When an adlayer of atomic Si on Cu(111) (0.9 nm² cell) is calculated with rev-vdW-DF2, the eΦ at an adsorbate coverage of 1.1 per nm² is 5.01 eV, the Bader net charge per adsorbed species (mean) at 1.1/nm² is 0.30 e, the eΦ at an adsorbate coverage of 13.3 per nm² is 4.63 eV, the Bader net charge per adsorbed species (mean) at 13.3/nm² is 0.06 e, the eΦ at an adsorbate coverage of 14.4 per nm² is 4.55 eV and the Bader net charge per adsorbed species (mean) at 14.4/nm² is 0.05 e. We ran rev-vdW-DF2 on an adlayer of MoCp on Mo/Si-terminated tetragonal MoSi2(110) (1.61 nm² cell) (remark: at best metastable in rev-vdW-DF2; a forced packing, past saturation) and found that its eΦ at an adsorbate coverage of 5.6 per nm² is 3.82 eV and its Bader net charge per adsorbed species (mean) at 5.6/nm² is -0.02 e. When a free-standing 1.17 nm thick (001) film of WSi2 [I4/mmm, No. 139] (9 atomic layers, both faces Si-terminated and cut 1.29 Å above the next W layer) is calculated with DFT (r2SCAN) (remark: this method missed its lab check on elements' work functions), the electron work function is 4.60 eV. We ran rev-vdW-DF2 on one Ga atom on suspended single-layer 1H-TaS2 containing one Ta vacancy (where it lands, in a periodic sheet of 47 atoms) and found that its work function on the adatom side of the sheet is 5.60 eV. We ran RPBE on rescaled r²SCAN geometries on a free-standing 0.85 nm thick (0001) film of Ru [P63/mmc, No. 194] (4 atomic layers) (remark: this method missed its lab check on elements' work functions) and found that its electron work function is 4.80 eV. We ran rev-vdW-DF2 on an adlayer of tmeda on Al/Co-terminated CoAl(110) (1.6 nm² cell, tmeda: tetramethylethylenediamine) (remark: at best metastable in rev-vdW-DF2) and found that its eΦ at an adsorbate coverage of 2.5 per nm² is 3.07 eV and its Bader net charge per adsorbed species (mean) at 2.5/nm² is -0.09 e. When an adlayer of NO on Mo(111) (1.2 nm² cell) is calculated with rev-vdW-DF2, the eΦ at an adsorbate coverage of 9.2 per nm² is 6.00 eV and the Bader net charge per adsorbed species (mean) at 9.2/nm² is -1.14 e. We ran r²SCAN+rVV10 on single Sb atom on a pristine graphene monolayer without a substrate (where it lands, in a periodic sheet of 72 atoms) and found that its work function on the adatom side of the sheet is 4.31 eV. We ran RPBE on rescaled r²SCAN geometries on a free-standing 1.07 nm diameter [110] nanowire of RhSi [P213, No. 198] (46 atoms per repeat, as Rh23Si23) (remark: this method missed its lab check on elements' work functions) and found that its electron work function is 4.53 eV. We ran DFT (r2SCAN) on a free-standing 0.98 nm diameter [110] nanowire of TiN [Fm-3m, No. 225] (24 atoms per repeat, as Ti12N12) (remark: this method missed its lab check on elements' work functions; magnetic here, unlike the bulk, perhaps spuriously) and found that its electron work function is 4.17 eV. We ran rev-vdW-DF2 on an adlayer of MeCp on Al/Sc-terminated Al3Sc(111) (1.16 nm² cell) and found that its eΦ at an adsorbate coverage of 0.9 per nm² is 3.98 eV, its Bader net charge per adsorbed species (mean) at 0.9/nm² is -0.61 e, its eΦ at an adsorbate coverage of 1.7 per nm² is 3.81 eV, its Bader net charge per adsorbed species (mean) at 1.7/nm² is -0.62 e, its eΦ at an adsorbate coverage of 2.6 per nm² is 3.74 eV and its Bader net charge per adsorbed species (mean) at 2.6/nm² is -0.63 e. We ran rev-vdW-DF2 on an adlayer of CO on Hf/N-terminated HfN(100) (1.03 nm² cell) (remark: the surface itself rearranges; at best metastable in rev-vdW-DF2; a forced packing, past saturation; the program warned about an electronic state) and found that its eΦ at an adsorbate coverage of 15.6 per nm² is 5.36 eV and its Bader net charge per adsorbed species (mean) at 15.6/nm² is -0.42 e. When a free-standing 1.21 nm thick (110) film of NiAl [Pm-3m] (6 atomic layers, with 8.6 F atoms/nm² adsorbed in an ordered layer on the top face) is calculated with DFT (r2SCAN) (remark: this method missed its lab check on elements' work functions), the average work function of the top and bottom surfaces is 5.00 eV. We ran DFT (r2SCAN) on a free-standing 1 nm diameter [001] nanowire of TiSi2 [Fddd] (with a the shortest axis and c the longest, 48 atoms per repeat, as Ti16Si32) (remark: this method missed its lab check on elements' work functions; partly reconstructed from the ideal cut; magnetic here, unlike the bulk, perhaps spuriously) and found that its electron work function is 4.15 eV. We ran DFT (r2SCAN) on a free-standing 0.19 nm thick (100) film of Rh [Fm-3m] (1 atomic layer) (remark: this method missed its lab check on elements' work functions; magnetic here, unlike the bulk, perhaps spuriously) and found that its electron work function is 5.30 eV. When a free-standing 1.12 nm thick (111) film of CoSi2 [Fm-3m, No. 225] (11 atomic layers, both faces Si-terminated and cut 1.53 Å above the next Si layer) is calculated with RPBE on rescaled r²SCAN geometries (remark: this method missed its lab check on elements' work functions), the electron work function is 5.43 eV. When pseudomorphic Mo on Fe(100) (2 monolayers) is calculated with r²SCAN+rVV10, the work function, φ is 4.42 eV, the shortest bond from the contact layer to a substrate Fe atom is 2.55 Å, the mean Bader charge per first-layer atom is 0.18 e, the layer-resolved Hirshfeld spin moment per atom of the top layer, absolute value is 0.22 μB and the d-band centre of the outermost atomic layer, referenced to the Fermi energy is -0.09 eV. We ran rev-vdW-DF2//r²SCAN+rVV10 on the Ir(100) surface carrying 27.2 adsorbed hydrogen atoms per nm², with no termination before adsorption (1.18 nm² cell) (remark: r2SCAN+rVV10 missed its lab check on level shifts) and found that its E_vac − EF is 4.59 eV and its work-function difference, modified minus unmodified surface is -1.21 eV. We ran r²SCAN+rVV10 on the Al(110) surface carrying 13.3 adsorbed fluorine atoms per nm², with no termination before adsorption (0.90 nm² cell) (remark: a rebuilt layer, which a real surface needn't reach; this method missed its lab check on level shifts) and found that its E_vac − EF is 4.95 eV and its work-function difference, modified minus unmodified surface is 0.78 eV. When a free-standing 1.22 nm thick (100) film of PtAl [P213] (10 atomic layers, both faces Al/Pt-terminated and cut 0.92 Å above the next Al/Pt layer) is calculated with PBEsol on rescaled r²SCAN geometries (remark: this method missed its lab check on elements' work functions), the electron work function is 4.54 eV. We ran r²SCAN+rVV10 on one Na atom on free-standing graphene with a divacancy rebuilt as three pentagons and three heptagons (where it lands, in a periodic sheet of 70 atoms) and found that its work function on the adatom side of the sheet is 3.74 eV. When an adlayer of CH3C on Si-terminated HfSi(210) (axes b < c < a) (1.07 nm² cell) is calculated with rev-vdW-DF2, the eΦ at an adsorbate coverage of 8.4 per nm² is 3.62 eV, the Bader net charge per adsorbed species (mean) at 8.4/nm² is -1.50 e, the eΦ at an adsorbate coverage of 9.4 per nm² is 3.71 eV, the Bader net charge per adsorbed species (mean) at 9.4/nm² is -1.48 e, the eΦ at an adsorbate coverage of 10.3 per nm² is 3.64 eV and the Bader net charge per adsorbed species (mean) at 10.3/nm² is -1.49 e. When OH/Mo5Si3(110) adlayer system with Si termination (1.01 nm² cell) is calculated with rev-vdW-DF2, the eΦ at an adsorbate coverage of 1.0 per nm² is 4.74 eV, the Bader net charge per adsorbed species (mean) at 1.0/nm² is -0.56 e, the eΦ at an adsorbate coverage of 4.0 per nm² is 4.55 eV, the Bader net charge per adsorbed species (mean) at 4.0/nm² is -0.68 e, the eΦ at an adsorbate coverage of 6.0 per nm² is 4.58 eV and the Bader net charge per adsorbed species (mean) at 6.0/nm² is -0.72 e. We ran rev-vdW-DF2 on the CH adlayer on the Sc/Si-terminated ScSi(010) surface (c < a < b) (1.16 nm² cell) (remark: the program warned about an electronic state) and found that its eΦ at an adsorbate coverage of 6.9 per nm² is 3.56 eV, its Bader net charge per adsorbed species (mean) at 6.9/nm² is -1.74 e, its eΦ at an adsorbate coverage of 7.7 per nm² is 3.51 eV, its Bader net charge per adsorbed species (mean) at 7.7/nm² is -1.77 e, its eΦ at an adsorbate coverage of 8.6 per nm² is 3.50 eV and its Bader net charge per adsorbed species (mean) at 8.6/nm² is -1.77 e.